r²SCAN gives Mg$_{14}$Rh$_{6}$IrCu$_{21}$ intermetallic [P1] a density of 6.79 g/cm^3, an energy above the convex hull of competing phases of 19 meV atom⁻¹, an E$_{coh}$ of 3.67 eV per atom and a density of states at the Fermi level of 0.43 per eV per atom.

r²SCAN predicts that the cesium scandium sulfide Cs$_{2}$Sc$_{18}$S$_{21}$ [P$\bar{6}$2m] has a density of 3.48 g/cm^3, an energy above the convex hull of competing phases of 31 meV atom⁻¹, an E$_{coh}$ of 5.40 eV per atom and a density of states at the Fermi level of 0.39 per eV per atom.

r²SCAN predicts that MgB [P63/mmc] has a density of 2.00 g/cm^3, an energy above the convex hull of competing phases of 306 meV atom⁻¹, an E$_{coh}$ of 3.78 eV per atom and a density of states at the Fermi level of 0.22 per eV per atom.

r²SCAN gives Ba1 Ga1 O3 Sc1 Sn1 Sr1 [P4/nmm] a density of 5.46 g/cm^3, an energy above the convex hull of competing phases of 59 meV atom⁻¹, an E$_{coh}$ of 5.23 eV per atom and a density of states at the Fermi level of 0.06 per eV per atom.

r2SCANh predicts that the silver lead zinc oxide Ag$_{3}$PbZn$_{2}$O$_{6}$ [C2/m] has a density of 7.81 g/cm^3 and an energy above the convex hull of competing phases of 56 meV atom⁻¹.

r2SCAN+rVV10 predicts that tetragonal YC$_{2}$ [I4/mmm] has a density of 4.53 g/cm^3, an energy above the convex hull of competing phases of 49 meV atom⁻¹, an E$_{coh}$ of 6.97 eV per atom and a density of states at the Fermi level of 0.24 per eV per atom. Experiment gives YC2 (I4/mmm) a density of 4.58 g/cm³ (X-ray density) and a cohesive energy of 6.81 eV per atom (tetragonal, atomization energy from thermochemical data at 298 K).

r2SCAN+rVV10 predicts that the actinium sulfide AcS [Fm$\bar{3}$m] has a density of 7.68 g/cm^3, an E$_{coh}$ of 5.79 eV per atom and a density of states at the Fermi level of 0.527 per eV per atom.

r²SCAN predicts that NaMgPO4 [Pnma] has a density of 3.16 g/cm^3, an energy above the convex hull of competing phases of -16 meV atom⁻¹ and an E$_{coh}$ of 5.21 eV per atom.

r2SCAN+rVV10 gives the magnesium cadmium telluride Mg$_{2}$CdTe$_{3}$ [Cc] a density of 4.46 g/cm^3, an energy above the convex hull of competing phases of 2 meV atom⁻¹ and an E$_{coh}$ of 2.94 eV per atom.

r²SCAN gives Ge1 O6 Ti2 [I4$_{1}$/amd] a density of 4.38 g/cm^3, an energy above the convex hull of competing phases of 42 meV atom⁻¹ and an E$_{coh}$ of 6.15 eV per atom.

r²SCAN gives CdZnGe2N4 [I-4] a density of 6.43 g/cm^3, an energy above the convex hull of competing phases of 35 meV atom⁻¹ and an E$_{coh}$ of 3.84 eV per atom.

r²SCAN predicts that WPt2 [Immm] has a density of 20.97 g/cm^3, an energy above the convex hull of competing phases of -76 meV atom⁻¹, an E$_{coh}$ of 6.78 eV per atom and a density of states at the Fermi level of 0.55 per eV per atom.

r2SCAN+rVV10 gives ordered Ba$_{1.5}$Sr$_{0.5}$C$_{3}$ [P$\bar{1}$] a density of 4.87 g/cm^3, an energy above the convex hull of competing phases of 9 meV atom⁻¹ and an E$_{coh}$ of 5.64 eV per atom.

r2SCAN+rVV10 gives the cesium rubidium tin iodide CsRbSn$_{2}$I$_{6}$ [Pmn2$_{1}$] a density of 4.56 g/cm^3, an energy above the convex hull of competing phases of 17 meV atom⁻¹ and an E$_{coh}$ of 2.76 eV per atom.

r2SCAN+rVV10 gives CsZr12Ge12Sb8Te4 [I4/mmm] a density of 7.27 g/cm^3, an energy above the convex hull of competing phases of 10 meV atom⁻¹, an E$_{coh}$ of 4.93 eV per atom and a density of states at the Fermi level of 0.29 per eV per atom.

r²SCAN predicts that the titanium germanide Ti$_{5}$Ge$_{3}$ [P6$_{3}$/mcm] has a density of 5.92 g/cm^3, an energy above the convex hull of competing phases of -44 meV atom⁻¹, an E$_{coh}$ of 5.13 eV per atom and a density of states at the Fermi level of 0.55 per eV per atom.

r²SCAN gives the molybdenum boride MoB$_{4}$ [R$\bar{3}$m] a density of 5.60 g/cm^3, an energy above the convex hull of competing phases of 49 meV atom⁻¹, an E$_{coh}$ of 6.28 eV per atom and a density of states at the Fermi level of 0.16 per eV per atom. As measured, MoB4 (hexagonal) has a density of 6.18 g/cm³ (theoretical density from lattice).

r2SCAN+rVV10 gives the gallium sulfide GaS [P$\bar{6}$2c] a density of 3.79 g/cm^3, an energy above the convex hull of competing phases of 8 meV atom⁻¹ and an E$_{coh}$ of 3.82 eV per atom. When GaS (hexagonal, P63/mmc) is measured, the density is 3.75 g/cm³.

r²SCAN predicts that Mg$_{2}$CoNiIr$_{2}$ intermetallic [Ama2] has a density of 10.52 g/cm^3, an energy above the convex hull of competing phases of 19 meV atom⁻¹, an E$_{coh}$ of 4.78 eV per atom and a density of states at the Fermi level of 0.52 per eV per atom.

r²SCAN predicts that the scandium titanium carbide Sc$_{6}$Ti$_{10}$C$_{15}$ [Im$\bar{3}$m] has a density of 4.39 g/cm^3, an energy above the convex hull of competing phases of 95 meV atom⁻¹, an E$_{coh}$ of 6.73 eV per atom and a density of states at the Fermi level of 0.32 per eV per atom.

r2SCAN+U predicts that the copper manganese vanadium oxide CuMnVO$_{4}$ [P$\bar{1}$] has a density of 3.65 g/cm^3.

r²SCAN gives the titanium molybdenum nitride TiMoN$_{2}$ [Pnma] a density of 7.39 g/cm^3, an energy above the convex hull of competing phases of 60 meV atom⁻¹, an E$_{coh}$ of 6.16 eV per atom and a density of states at the Fermi level of 0.16 per eV per atom.

r²SCAN predicts that Cd1 Ge1 In2 N4 [Pc] has a density of 6.81 g/cm^3 and an E$_{coh}$ of 3.70 eV per atom.

r2SCAN+rVV10 gives CsPt$_{3}$In$_{2}$Ga$_{2}$ intermetallic [P4mm] a density of 9.56 g/cm^3, an energy above the convex hull of competing phases of 163 meV atom⁻¹, an E$_{coh}$ of 4.22 eV per atom and a density of states at the Fermi level of 0.42 per eV per atom.